We ran SCAN+rVV10 on O3Sc2Y (No. 164) (remark: doubtful: it includes the strain energy of another functional's geometry) and found that its formation energy per atom is -3.2 eV/atom.
When Fe2Ga5InY8 (No. 139) is calculated with GGA-PBEsol, the formation energy per atom is -0.4 eV/atom.
We ran HSE on CaO5Sn2 (No. 15) and found that its formation energy per atom is -2.0 eV/atom.
We ran BEEF-vdW on MnFe (P4/nmm) and found that its formation energy per atom is 0.1 eV/atom.
When Zr3Co4Ge2Si2 (Immm) is calculated with r2SCAN+rVV10, the formation energy per atom is -0.7 eV/atom.
When GeLaPt3 (No. 99) is calculated with HSE, the formation energy per atom is -1.1 eV/atom.
We ran BEEF-vdW on Hf2PtW (No. 123) and found that its formation energy per atom is -0.5 eV/atom.
We ran TM on HfO6PbSn2 (No. 146) (remark: doubtful: it includes the strain energy of another functional's geometry) and found that its formation energy per atom is -1.8 eV/atom.
We ran WC on O8Pd4Zn (No. 166) (remark: doubtful: it includes the strain energy of another functional's geometry) and found that its formation energy per atom is -0.5 eV/atom.
We ran r²SCAN on Mo5Ti3 (No. 123) and found that its formation energy per atom is -0.1 eV/atom.
When STeTi6 (No. 6) is calculated with r²SCAN, the formation energy per atom is -0.6 eV/atom.
We ran r2SCAN+D3(BJ)-ATM on C8H14O6S2 (No. 2) and found that its formation energy per atom is -0.5 eV/atom.
We ran GGA-PBEsol on CdHgS4Zn2 (No. 1) and found that its formation energy per atom is -0.6 eV/atom.
When HfN2Nb2V (No. 38) is calculated with HSE, the formation energy per atom is -1.0 eV/atom.
We ran PET-OMAD-S (machine-learned potential) on AlGaPSb (No. 156) and found that its formation energy per atom is -0.2 eV/atom.
We ran r²SCAN on AsTeU (No. 139) and found that its formation energy per atom is -0.9 eV/atom.